{"compound": "cesium barium erbium oxide CsBaErO₃", "space_group": "Cmcm", "method": "DFT-r2SCAN", "conduction-band density-of-states effective mass [m₀]": 0.38, "N_c at 300 K [cm^-3]": 6e+18, "energy difference between the first and second conduction bands [eV]": 0.70, "m_h* [m₀]": 2.6, "valence-band density-of-states effective mass [m₀]": 5.8, "N_v at 300 K [cm^-3]": 3.5e+20}
{"compound": "potassium sodium lead fluoride K₂NaPbF₈", "space_group": "P2/m", "method": "DFT-r2SCAN", "conduction-band density-of-states effective mass [m₀]": 11, "N_c at 300 K [cm^-3]": 8.8e+20, "gap to the next-higher conduction band in the same spin channel [eV]": 1.71, "energy of the opposite-spin conduction band minimum above the CBM [eV]": 1.70, "m_h* [m₀]": 22, "valence-band density-of-states effective mass [m₀]": 12}
{"compound": "rubidium potassium cadmium bromide Rb₃K₃CdBr₈", "space_group": "R3̄m", "method": "r2SCAN+rVV10", "conduction-band density-of-states effective mass [m₀]": 0.51, "N_c at 300 K [cm^-3]": 9.1e+18, "energy difference between the first and second conduction bands [eV]": 1.71, "m_h* [m₀]": 13, "valence-band density-of-states effective mass [m₀]": 14, "N_v at 300 K [cm^-3]": 1.3e+21}
{"compound": "potassium indium oxide K₄InO₃", "space_group": "P1̄", "method": "DFT-r2SCAN", "conduction-band density-of-states effective mass [m₀]": 0.77, "N_c at 300 K [cm^-3]": 1.7e+19, "energy difference between the first and second conduction bands [eV]": 1.21, "m_h* [m₀]": 5.3, "valence-band density-of-states effective mass [m₀]": 7.0, "N_v at 300 K [cm^-3]": 4.7e+20}
{"compound": "Na₂HfSe₂S", "space_group": "C2/m", "method": "DFT-r2SCAN", "conduction-band density-of-states effective mass [m₀]": 0.73, "N_c at 300 K [cm^-3]": 1.6e+19, "energy difference between the first and second conduction bands [eV]": 0.30, "m_h* [m₀]": 0.80, "valence-band density-of-states effective mass [m₀]": 1.6, "N_v at 300 K [cm^-3]": 5.3e+19}
{"compound": "barium manganese vanadium fluoride BaMnVF₇", "space_group": "C2/c", "method": "r2SCAN+U", "conduction-band density-of-states effective mass [m₀]": 25, "N_c at 300 K [cm^-3]": 3.1e+21, "gap to the next-higher conduction band in the same spin channel [eV]": 0.00, "energy of the opposite-spin conduction band minimum above the CBM [eV]": 1.26, "m_h* [m₀]": 32, "valence-band density-of-states effective mass [m₀]": 11}
{"compound": "silver cadmium gallium fluoride Ag₂CdGaF₈", "space_group": "P2/m", "method": "DFT-r2SCAN", "conduction-band density-of-states effective mass [m₀]": 6.2, "N_c at 300 K [cm^-3]": 3.8e+20, "gap to the next-higher conduction band in the same spin channel [eV]": 2.71, "energy of the opposite-spin conduction band minimum above the CBM [eV]": 2.09, "m_h* [m₀]": 7.7, "valence-band density-of-states effective mass [m₀]": 7.6}
{"compound": "manganese gallium aluminum sulfide MnGa₂AlS₆", "space_group": "C2/c", "method": "DFT-r2SCAN", "conduction-band density-of-states effective mass [m₀]": 1.7, "N_c at 300 K [cm^-3]": 5.5e+19, "gap to the next-higher conduction band in the same spin channel [eV]": 0.17, "m_h* [m₀]": 2.3, "valence-band density-of-states effective mass [m₀]": 2.4, "N_v at 300 K [cm^-3]": 9.4e+19}
{"compound": "potassium thallium scandium fluoride K₂TlSc₃F₁₂", "space_group": "R3̄m", "method": "DFT-r2SCAN", "conduction-band density-of-states effective mass [m₀]": 14, "N_c at 300 K [cm^-3]": 1.4e+21, "energy difference between the first and second conduction bands [eV]": 0.00, "m_h* [m₀]": 7.5, "valence-band density-of-states effective mass [m₀]": 16, "N_v at 300 K [cm^-3]": 1.5e+21}
{"compound": "strontium gold scandium telluride SrAuScTe₃", "space_group": "P2₁/m", "method": "r2SCAN+rVV10", "conduction-band density-of-states effective mass [m₀]": 0.56, "N_c at 300 K [cm^-3]": 1e+19, "energy difference between the first and second conduction bands [eV]": 0.24, "m_h* [m₀]": 0.31, "valence-band density-of-states effective mass [m₀]": 0.48, "N_v at 300 K [cm^-3]": 8.2e+18}
{"compound": "sodium barium tantalum sulfide NaBa₃TaS₆", "space_group": "R3̄c", "method": "r2SCAN+rVV10", "conduction-band density-of-states effective mass [m₀]": 1.6, "N_c at 300 K [cm^-3]": 5.3e+19, "energy difference between the first and second conduction bands [eV]": 0.00, "m_h* [m₀]": 2.3, "valence-band density-of-states effective mass [m₀]": 5.0, "N_v at 300 K [cm^-3]": 2.8e+20}
{"compound": "cesium niobium sulfide CsNbS₃", "space_group": "P2₁/m", "method": "r2SCAN+rVV10", "conduction-band density-of-states effective mass [m₀]": 1.4, "N_c at 300 K [cm^-3]": 4.3e+19, "energy difference between the first and second conduction bands [eV]": 0.98, "m_h* [m₀]": 1.0, "valence-band density-of-states effective mass [m₀]": 2.0, "N_v at 300 K [cm^-3]": 7.3e+19}
{"compound": "CoTaWO6", "space_group": "P42nm", "method": "r2SCAN+U", "conduction-band density-of-states effective mass [m₀]": 7.8, "N_c at 300 K [cm^-3]": 5.5e+20, "gap to the next-higher conduction band in the same spin channel [eV]": 0.00, "m_h* [m₀]": 7.4, "valence-band density-of-states effective mass [m₀]": 14, "N_v at 300 K [cm^-3]": 1.3e+21}
{"compound": "Bi2InRhO6", "space_group": "P21/c", "method": "DFT-r2SCAN", "conduction-band density-of-states effective mass [m₀]": 1.2, "N_c at 300 K [cm^-3]": 3.3e+19, "energy difference between the first and second conduction bands [eV]": 0.00, "m_h* [m₀]": 3.2, "valence-band density-of-states effective mass [m₀]": 9.1, "N_v at 300 K [cm^-3]": 6.9e+20}
{"compound": "škáchaite (CaCo(CO₃)₂)", "method": "r2SCAN+U", "conduction-band density-of-states effective mass [m₀]": 6.4, "N_c at 300 K [cm^-3]": 4e+20, "gap to the next-higher conduction band in the same spin channel [eV]": 0.87, "m_h* [m₀]": 3.2, "valence-band density-of-states effective mass [m₀]": 6.1, "N_v at 300 K [cm^-3]": 3.8e+20}
{"compound": "potassium cerium vanadium oxide K₃CeV₂O₈", "space_group": "P3̄m1", "method": "r2SCAN+U", "conduction-band density-of-states effective mass [m₀]": 2.2, "N_c at 300 K [cm^-3]": 8.1e+19, "gap to the next-higher conduction band in the same spin channel [eV]": 0.00, "energy of the opposite-spin conduction band minimum above the CBM [eV]": 0.04, "valence-band density-of-states effective mass [m₀]": 27, "N_v at 300 K [cm^-3]": 3.5e+21}
{"compound": "samarium rhenium oxide Sm₂ReO₅", "space_group": "P4/n", "method": "DFT-r2SCAN", "conduction-band density-of-states effective mass [m₀]": 1.1, "N_c at 300 K [cm^-3]": 2.9e+19, "energy difference between the first and second conduction bands [eV]": 0.24, "m_h* [m₀]": 2.6, "valence-band density-of-states effective mass [m₀]": 4.6, "N_v at 300 K [cm^-3]": 2.5e+20}
{"compound": "RaCa6O(PO4)4", "space_group": "R-3m", "method": "DFT-r2SCAN", "conduction-band density-of-states effective mass [m₀]": 0.58, "N_c at 300 K [cm^-3]": 1.1e+19, "energy difference between the first and second conduction bands [eV]": 1.01, "m_h* [m₀]": 15, "valence-band density-of-states effective mass [m₀]": 25, "N_v at 300 K [cm^-3]": 3.1e+21}
{"compound": "lithium thallium gallium iodide LiTl₂GaI₄", "space_group": "P2/m", "method": "r2SCAN+rVV10", "conduction-band density-of-states effective mass [m₀]": 0.39, "N_c at 300 K [cm^-3]": 6e+18, "energy difference between the first and second conduction bands [eV]": 0.01, "m_h* [m₀]": 0.33, "valence-band density-of-states effective mass [m₀]": 0.32, "N_v at 300 K [cm^-3]": 4.5e+18}
{"compound": "cesium potassium calcium iodide CsKCaI₄", "space_group": "I4mm", "method": "r2SCAN+rVV10", "conduction-band density-of-states effective mass [m₀]": 1.4, "N_c at 300 K [cm^-3]": 4.1e+19, "energy difference between the first and second conduction bands [eV]": 0.19, "m_h* [m₀]": 2.3, "valence-band density-of-states effective mass [m₀]": 3.6, "N_v at 300 K [cm^-3]": 1.7e+20}
{"compound": "hafnium nickel germanide HfNiGe", "space_group": "F4̄3m", "method": "DFT-r2SCAN", "conduction-band density-of-states effective mass [m₀]": 2.0, "N_c at 300 K [cm^-3]": 7.1e+19, "energy difference between the first and second conduction bands [eV]": 1.89, "m_h* [m₀]": 0.70, "valence-band density-of-states effective mass [m₀]": 2.9, "N_v at 300 K [cm^-3]": 1.2e+20}
{"compound": "rubidium potassium uranium oxide Rb₂KUO₄", "space_group": "C2/m", "method": "r2SCAN+U", "conduction-band density-of-states effective mass [m₀]": 20, "N_c at 300 K [cm^-3]": 2.3e+21, "gap to the next-higher conduction band in the same spin channel [eV]": 0.11, "valence-band density-of-states effective mass [m₀]": 33, "N_v at 300 K [cm^-3]": 4.7e+21, "spacing between the uppermost valence band and the next one of like spin [eV]": 1.14}
{"compound": "TlY(BO3)2", "space_group": "R-3", "method": "DFT-r2SCAN", "conduction-band density-of-states effective mass [m₀]": 0.90, "N_c at 300 K [cm^-3]": 2.1e+19, "energy difference between the first and second conduction bands [eV]": 3.76, "m_h* [m₀]": 1.6, "valence-band density-of-states effective mass [m₀]": 4.1, "N_v at 300 K [cm^-3]": 2.1e+20}
{"compound": "La₃Cr₂CmV₂O₁₂", "space_group": "Pmm2", "method": "r2SCAN+U", "conduction-band density-of-states effective mass [m₀]": 2.9, "N_c at 300 K [cm^-3]": 1.3e+20, "gap to the next-higher conduction band in the same spin channel [eV]": 0.26, "m_h* [m₀]": 6.7, "valence-band density-of-states effective mass [m₀]": 5.7, "N_v at 300 K [cm^-3]": 3.4e+20}
{"compound": "TlCeP₂S₇", "space_group": "P2₁/c", "method": "r2SCAN+rVV10", "conduction-band density-of-states effective mass [m₀]": 17, "N_c at 300 K [cm^-3]": 1.7e+21, "gap to the next-higher conduction band in the same spin channel [eV]": 0.00, "energy of the opposite-spin conduction band minimum above the CBM [eV]": 0.46, "valence-band density-of-states effective mass [m₀]": 19, "N_v at 300 K [cm^-3]": 2e+21}
{"compound": "FeGa2GeO6", "space_group": "C2/c", "method": "r2SCAN+U", "conduction-band density-of-states effective mass [m₀]": 0.29, "N_c at 300 K [cm^-3]": 4e+18, "gap to the next-higher conduction band in the same spin channel [eV]": 2.05, "m_h* [m₀]": 14, "valence-band density-of-states effective mass [m₀]": 11, "N_v at 300 K [cm^-3]": 9.1e+20}
{"compound": "BeICl", "space_group": "C2/m", "method": "r2SCAN+rVV10", "conduction-band density-of-states effective mass [m₀]": 1.9, "N_c at 300 K [cm^-3]": 6.6e+19, "energy difference between the first and second conduction bands [eV]": 0.18, "m_h* [m₀]": 5.2, "valence-band density-of-states effective mass [m₀]": 8.4, "N_v at 300 K [cm^-3]": 6.2e+20}
{"compound": "Na₂Ti₂As₂O", "space_group": "I4/mmm", "method": "DFT-r2SCAN", "conduction-band density-of-states effective mass [m₀]": 1.7, "N_c at 300 K [cm^-3]": 5.6e+19, "gap to the next-higher conduction band in the same spin channel [eV]": 0.24, "m_h* [m₀]": 1.3, "valence-band density-of-states effective mass [m₀]": 4.8, "N_v at 300 K [cm^-3]": 2.6e+20}
{"compound": "C₄H₇KO₆", "space_group": "Cc", "method": "r2SCAN+rVV10", "conduction-band density-of-states effective mass [m₀]": 3.7, "N_c at 300 K [cm^-3]": 1.8e+20, "energy difference between the first and second conduction bands [eV]": 0.12, "m_h* [m₀]": 12, "valence-band density-of-states effective mass [m₀]": 19, "N_v at 300 K [cm^-3]": 2.1e+21}
{"compound": "magnesium manganese fluoride MgMn₂F₆", "space_group": "R3̄", "method": "r2SCAN+U", "conduction-band density-of-states effective mass [m₀]": 0.37, "N_c at 300 K [cm^-3]": 5.6e+18, "gap to the next-higher conduction band in the same spin channel [eV]": 4.70, "energy of the opposite-spin conduction band minimum above the CBM [eV]": 0.81, "m_h* [m₀]": 29, "valence-band density-of-states effective mass [m₀]": 20}
{"compound": "barium nickel plutonium oxide BaNiPuO₆", "space_group": "P2₁/c", "method": "r2SCAN+U", "conduction-band density-of-states effective mass [m₀]": 3.1, "N_c at 300 K [cm^-3]": 1.4e+20, "gap to the next-higher conduction band in the same spin channel [eV]": 0.00, "energy of the opposite-spin conduction band minimum above the CBM [eV]": 0.65, "m_h* [m₀]": 11, "valence-band density-of-states effective mass [m₀]": 7.7}
{"compound": "silver scandium fluoride AgScF₄", "space_group": "P2₁/c", "method": "DFT-r2SCAN", "conduction-band density-of-states effective mass [m₀]": 0.65, "N_c at 300 K [cm^-3]": 1.3e+19, "energy difference between the first and second conduction bands [eV]": 1.06, "m_h* [m₀]": 4.4, "valence-band density-of-states effective mass [m₀]": 3.8, "N_v at 300 K [cm^-3]": 1.9e+20}